{"compound": "scheelite zirconium germanate", "system": "Fe incorporated on the Ge sublattice, 1 in every 8 substituted", "method": "TASK", "net μ_spin per cell [μB]": 3.981, "highest spin moment of any atom [μB]": 3.496}
{"compound": "L12 Ni₃Pt", "space_group": "#221", "system": "Bi incorporated on the Ni sublattice, 1 in every 24 substituted", "method": "r2SCAN", "remark": "doubtful", "net μ_spin per cell [μB]": 21.1}
{"compound": "Na3Bi", "space_group": "P-3c1", "system": "Ge substituting for Bi, 1 in 6", "method": "r2SCAN", "net μ_spin per cell [μB]": 1}
{"compound": "tetragonal tungsten(VI) oxide", "space_group": "#130", "system": "Li incorporated on the W sublattice, 1 in every 8 substituted", "method": "r2SCAN", "remark": "doubtful: the moment doesn't fit the electron count, so bands are partly filled on this k-mesh", "net μ_spin per cell [μB]": 2.546, "highest spin moment of any atom [μB]": 0.629}
{"compound": "In2Si2O7", "space_group": "C2/m", "system": "W substituting for Si, 25% W", "method": "r2SCAN+rVV10", "net μ_spin per cell [μB]": 1.969, "highest spin moment of any atom [μB]": 0.864}
{"compound": "AgAsCaO₄", "space_group": "#63", "system": "Si incorporated on the As sublattice, 1 in every 4 substituted", "method": "PBEsol", "remark": "doubtful", "net μ_spin per cell [μB]": 0.131, "highest spin moment of any atom [μB]": 0.023}
{"compound": "Cd₅HgMg₂Te₈", "space_group": "#8", "system": "Sb incorporated on the Te sublattice (site 4 of 6), dopant: Sb, 6.25%", "method": "revTPSS", "remark": "doubtful: the moment doesn't fit the electron count, so bands are partly filled on this k-mesh", "net μ_spin per cell [μB]": 0.528, "highest spin moment of any atom [μB]": 0.103}
{"compound": "orthorhombic magnesium metasilicate perovskite", "system": "Ga incorporated on the Mg sublattice, 1 in every 8 substituted", "method": "r2SCAN", "net μ_spin per cell [μB]": 1, "highest spin moment of any atom [μB]": 0.297}
{"compound": "BrCdCl₂Cs", "space_group": "#123", "system": "Se incorporated on the Cl sublattice, 1 in every 12 substituted", "method": "WC", "net μ_spin per cell [μB]": 1, "highest spin moment of any atom [μB]": 0.770}
{"compound": "Zn2SSe", "space_group": "Pmc21", "system": "neutral Zn vacancy (site 1 of 4), 32-atom cell", "method": "PBEsol", "remark": "doubtful", "net μ_spin per cell [μB]": 0.219, "highest spin moment of any atom [μB]": 0.053}
{"compound": "boron monoselenide", "system": "neutral B monovacancy in a sheet, 36-atom supercell", "method": "r2SCAN", "remark": "doubtful", "net μ_spin per cell [μB]": 0.333, "highest spin moment of any atom [μB]": 0.065}
{"compound": "UO2", "space_group": "Fm-3m", "system": "neutral Cu interstitial, 24-atom cell", "method": "LDA", "net μ_spin per cell [μB]": 14.94, "highest spin moment of any atom [μB]": 1.713}
{"compound": "Bi₂Cs₂MgSr", "space_group": "#115", "system": "neutral Cs monovacancy, 24-atom supercell", "method": "WC", "remark": "doubtful", "net μ_spin per cell [μB]": 0.017, "highest spin moment of any atom [μB]": 0.002}
{"compound": "Ba₃BiO₉Rh₂", "space_group": "#164", "system": "neutral Rh monovacancy, 30-atom supercell", "method": "r2SCAN", "remark": "doubtful: the moment doesn't fit the electron count, so bands are partly filled on this k-mesh", "net μ_spin per cell [μB]": 6.875, "highest spin moment of any atom [μB]": 1.255}
{"compound": "N₃Sr₂Ta", "space_group": "#15", "system": "Se incorporated on the N sublattice (site 1 of 4), 1 in every 12 substituted", "method": "SCAN", "net μ_spin per cell [μB]": 1, "highest spin moment of any atom [μB]": 0.243}
{"compound": "Ga6AlN7", "space_group": "Cm", "system": "neutral N interstitial, 28-atom cell", "method": "r2SCAN", "net μ_spin per cell [μB]": 1, "highest spin moment of any atom [μB]": 0.385}
{"compound": "FeGaInO₄", "space_group": "#74", "system": "neutral Ga-on-Fe antisite, 28-atom supercell", "method": "HSE12s", "net μ_spin per cell [μB]": 12.08, "highest spin moment of any atom [μB]": 3.675}
{"compound": "Sr3Hf3HO8", "space_group": "I4", "system": "far pair", "method": "BEEF-vdW", "remark": "doubtful: the moment doesn't fit the electron count, so bands are partly filled on this k-mesh", "net μ_spin per cell [μB]": 1.251, "highest spin moment of any atom [μB]": 0.211}
{"compound": "zinc-blende boron phosphide", "space_group": "#216", "system": "Cu incorporated on the B sublattice, dopant: Cu, 6.25%", "method": "PBEsol", "remark": "doubtful", "net μ_spin per cell [μB]": 0.406, "highest spin moment of any atom [μB]": 0.069}
{"compound": "BK₂LiO₃", "space_group": "#5", "system": "neutral K monovacancy (14-fold site), 28-atom supercell", "method": "r2SCAN", "net μ_spin per cell [μB]": 1, "highest spin moment of any atom [μB]": 0.128}
{"compound": "RbNbAsO5Cl", "space_group": "P4/nmm", "system": "Mo substituting for Nb, 1 in 4", "method": "PBEsol", "net μ_spin per cell [μB]": 1, "highest spin moment of any atom [μB]": 0.458}
{"compound": "1T-VSe2", "space_group": "P-3m1", "system": "Mo substituting for V, 1 in 9", "method": "rVV10", "net μ_spin per cell [μB]": 0.000, "highest spin moment of any atom [μB]": 0.000}
{"compound": "Co₄MgZr", "space_group": "#216", "system": "Al incorporated on the Mg sublattice, 1 in every 4 substituted", "method": "r2SCAN+rVV10", "remark": "doubtful", "net μ_spin per cell [μB]": 21.71}
{"compound": "pyrochlore calcium pyroantimonate", "system": "Ge incorporated on the Sb sublattice, 1 in every 8 substituted", "method": "r2SCAN", "remark": "doubtful", "net μ_spin per cell [μB]": 1}